Calculated properties

According to r2SCAN+D3(BJ), NbWSSe3 [#156] (biaxial ε∥ = +1.6%, (0001) plane) has a lattice strain perpendicular to the (0001) planes of -0.490 %.